First-principles data

Calculations on the reaction HfH(NH2)Cl* → HfH(NH2)* + Cl* on Hf/N-terminated HfN(100) with rev-vdW-DF2 yield a Hf-Cl distance in the transition state (breaking bond) of 3.47 Å, a magnitude of the transition state's imaginary frequency (rigid slab) of 63 cm-1, a net Bader charge on the adsorbate in the transition state of -0.87 e and a zero-point correction to the forward barrier of -0.02 eV.